Within optB88-vdW, In substituting for Ta (site 2 of 4) in TaSiC2 (P3m1, #156) (with 25% indium) is found to have a density of states within about 0.4 eV of the Fermi level of 0.251 states/eV per atom.